Task: estimate the ωB97M-V//ωB97X-D3(BJ) result for the unimolecular decomposition CaH₂⁻ → H + CaH⁻ in vacuum (remark: not checked against measurements).
Answer: ΔE_diss(0 K) 2.28 eV

Task: estimate the ωB97M-V//ωB97X-D3(BJ) result for the gas-phase dissociation TiCl3(OtBu)⁺ → TiCl3⁺ + OtBu (remark: not checked against measurements; the ion is at best metastable).
Answer: ΔE_diss(0 K) 3.18 eV

Task: estimate the ωB97M-V//ωB97X-D3(BJ) result for the gas-phase dissociation V(iPr)Cl3⁺ (rearranged) → VCl3 + iPr⁺ (remark: not checked against measurements).
Answer: ΔE_diss(0 K) 0.66 eV

Task: estimate the ωB97M-V//ωB97X-D3(BJ) result for gas-phase cleavage of the parent ion CrOBr₃⁺ into the fragment ion CrBr₃⁺ and atomic O (remark: not checked against measurements; unsure, as CCSD(T) disagrees; the double hybrid and the other functionals disagree; a ground state's spin is unsure; spin-contaminated).
Answer: ΔE_diss(0 K) 3.75 eV

Task: estimate the ωB97M-V//ωB97X-D3(BJ) result for the dissociation of Ga(GeH₃)Cl₂⁺ into GaCl₂⁺ and GeH₃ in the gas phase (remark: not checked against measurements).
Answer: ΔE_diss(0 K) 1.31 eV

Q: What does ωB97M-V//ωB97X-D3(BJ) give for the gas-phase dissociation TaF4(SMe)⁻ → TaF4 + SMe⁻ (remark: not checked against measurements)?
A: The ΔE_diss(0 K) is 2.85 eV.

Task: estimate the ωB97M-V//ωB97X-D3(BJ) result for the reaction AlH(NCO)⁺(g) → AlH(g) + NCO⁺(g) (remark: not checked against measurements).
Answer: ΔE_diss(0 K) 8.16 eV

Q: What does ωB97M-V//ωB97X-D3(BJ) give for the gas-phase dissociation Si(NMe2)2(OMe)⁺ → Si(NMe2)2 + OCH3⁺ (rearranged) (remark: not checked against measurements)?
A: The ΔE_diss(0 K) is 4.73 eV.

Task: estimate the ωB97M-V//ωB97X-D3(BJ) result for the gas-phase dissociation GeMeF3⁻ → GeMeF2⁻ + F (remark: not checked against measurements).
Answer: ΔE_diss(0 K) 3.40 eV

Task: estimate the ωB97M-V//ωB97X-D3(BJ) result for the gas-phase dissociation SiCpCl⁺ → SiCl⁺ + Cp (remark: not checked against measurements).
Answer: ΔE_diss(0 K) 2.25 eV

Task: estimate the ωB97M-V//ωB97X-D3(BJ) result for formation of the Cl⁺ fragment ion from gaseous Si₃Cl₈⁺ by neutral loss of SiCl₃SiClSiCl₃ (parent molecule: octachlorotrisilane) (remark: not checked against measurements).
Answer: ΔE_diss(0 K) 8.14 eV

Q: What does ωB97M-V//ωB97X-D3(BJ) give for the gas-phase dissociation WO(NMe2)2⁻ → W(NMe2)2 + O⁻ (remark: not checked against measurements; a ground state's spin is unsure)?
A: The ΔE_diss(0 K) is 6.65 eV.

Q: What does ωB97M-V//ωB97X-D3(BJ) give for the breakup of the free negative ion AuH⁻ into atomic gold and H⁻ (remark: not checked against measurements)?
A: The ΔE_diss(0 K) is 2.86 eV.

Q: What does ωB97M-V//ωB97X-D3(BJ) give for the gas-phase dissociation c-C5H10⁺ → C5H9 (SMILES [CH]1CCCC1) + H⁺ (parent molecule: cyclopentane) (remark: not checked against measurements)?
A: The ΔE_diss(0 K) is 7.40 eV.

Q: What does ωB97M-V//ωB97X-D3(BJ) give for the gas-phase reaction GaCl₂(PH₃)⁻ (weakly bound complex) → GaCl₂⁻ + PH₃ (remark: not checked against measurements)?
A: The ΔE_diss(0 K) is 0.13 eV.

Q: What does ωB97M-V//ωB97X-D3(BJ) give for the gas-phase dissociation SeMe(SH)⁺ → SeMe + SH⁺ (remark: not checked against measurements)?
A: The ΔE_diss(0 K) is 4.50 eV.

Task: estimate the ωB97M-V//ωB97X-D3(BJ) result for the gas-phase dissociation GaMe2(NEt2)⁺ → GaMe(NEt2)⁺ + CH3 (remark: not checked against measurements).
Answer: ΔE_diss(0 K) 1.67 eV

Q: What does ωB97M-V//ωB97X-D3(BJ) give for the gas-phase dissociation TaHF⁺ → TaF⁺ + H (remark: not checked against measurements)?
A: The ΔE_diss(0 K) is 2.91 eV.

Task: estimate the ωB97M-V//ωB97X-D3(BJ) result for gas-phase cleavage of the parent ion SnS₂⁺ into the fragment ion SnS⁺ and atomic S (remark: not checked against measurements).
Answer: ΔE_diss(0 K) 1.79 eV

Q: What does ωB97M-V//ωB97X-D3(BJ) give for formation of the Cl⁺ fragment ion from gaseous In(SiCl₃)Cl₂⁺ by neutral loss of In(SiCl₃)Cl (remark: not checked against measurements)?
A: The ΔE_diss(0 K) is 7.21 eV.

Q: What does ωB97M-V//ωB97X-D3(BJ) give for the gas-phase dissociation n-C3F7I⁺ → C2F5⁺ + CF2I (parent molecule: heptafluoro-1-iodopropane) (remark: not checked against measurements)?
A: The ΔE_diss(0 K) is 2.84 eV.

Task: estimate the ωB97M-V//ωB97X-D3(BJ) result for the gas-phase dissociation CrO2H(OiPr)⁺ (rearranged) → CrO2(OiPr)⁺ (rearranged) + H (remark: not checked against measurements; the double hybrid and the other functionals disagree).
Answer: ΔE_diss(0 K) 3.13 eV

Q: What does ωB97M-V//ωB97X-D3(BJ) give for gas-phase cleavage of the parent ion SiOBr₂⁺ into the fragment ion SiOBr⁺ and atomic Br (remark: not checked against measurements)?
A: The ΔE_diss(0 K) is 2.21 eV.

Q: What does ωB97M-V//ωB97X-D3(BJ) give for the gas-phase dissociation InMe2Ph⁺ → InMe2 + Ph⁺ (remark: not checked against measurements)?
A: The ΔE_diss(0 K) is 3.22 eV.

Task: estimate the ωB97M-V//ωB97X-D3(BJ) result for formation of the Cl⁺ fragment ion from gaseous ZrCl₄(AsH₃)⁺ by neutral loss of ZrCl₃(AsH₃) (remark: not checked against measurements).
Answer: ΔE_diss(0 K) 8.14 eV

Q: What does ωB97M-V//ωB97X-D3(BJ) give for the gas-phase dissociation GaMe2I⁺ → GaMe2⁺ + I (remark: not checked against measurements)?
A: The ΔE_diss(0 K) is 0.55 eV.

Q: What does ωB97M-V//ωB97X-D3(BJ) give for the gas-phase dissociation InMe2(OCH2CF3)⁻ → InMe2⁻ + OCH2CF3 (remark: not checked against measurements)?
A: The ΔE_diss(0 K) is 3.24 eV.

Q: What does ωB97M-V//ωB97X-D3(BJ) give for the dissociation of Zr(SiH₃)Cl₃⁺ into ZrCl₃⁺ and SiH₃ in the gas phase (remark: not checked against measurements)?
A: The ΔE_diss(0 K) is 1.27 eV.

Task: estimate the ωB97M-V//ωB97X-D3(BJ) result for gas-phase bond cleavage in SiH₂(SH)⁻ yielding SiH(SH) + H⁻ (remark: not checked against measurements).
Answer: ΔE_diss(0 K) 3.18 eV

Task: estimate the ωB97M-V//ωB97X-D3(BJ) result for gas-phase bond cleavage in BF(NH₂)⁻ yielding B(NH₂) + F⁻ (remark: not checked against measurements).
Answer: ΔE_diss(0 K) 2.61 eV

Task: estimate the ωB97M-V//ωB97X-D3(BJ) result for [CH₂FCl]⁻ (loose complex) → H⁻ + CHFCl in the gas phase (remark: not checked against measurements).
Answer: ΔE_diss(0 K) 3.72 eV

Task: estimate the ωB97M-V//ωB97X-D3(BJ) result for the gas-phase dissociation WCp(CO)⁺ → W(CO) + Cp⁺ (remark: not checked against measurements; a ground state's spin is unsure).
Answer: ΔE_diss(0 K) 6.55 eV